Computed values

| formula | space group | functional | result |
|---|---|---|---|
| A15 Nb3Bi | - | r²SCAN | bulk elastic modulus 168 GPa |
| HfNb3C4 | R-3m | GGA-PBE | density of electronic states g(E) within roughly 0.4 eV on either side of the Fermi level 0.335 states/eV per atom |